InGaZnO4 with an amorphous structure, In atom (bonded to 6 O; 3.93 Å from the defect) at interstitial H (charge -1; as H on metal; nearest metals Ga at 1.8 Å, In at 2.0 Å, Ga at 2.9 Å, In at 2.9 Å and In at 3.0 Å) | LAK on r²SCAN geometries (remark: such values missed their lab check, which had only other elements; a learned potential made the glass; usually not the lowest form at this charge) | indium-115 quadrupolar coupling C_Q 103 MHz